DFT results

| compound | symmetry | system | theory | calculated band gap [eV] |
|---|---|---|---|---|
| C6H5NTe3 | #11 | at a pressure of 1 GPa | HSE06+D3(BJ) | 0.00 |
| Ga4HfZr | #191 | - | GGA-PBEsol | 0.00 |